Simulation summary

Q: What does PBEsol give for WS3 (P4/nmm)?
A: The density is 3.981 g/cm³, the average nearest-neighbour interatomic distance is 2.210 angstrom, the lattice parameter along the a axis is 6.292 angstrom, the lattice parameter c is 5.900 angstrom and the shortest interatomic distance involving W is 2.118 angstrom.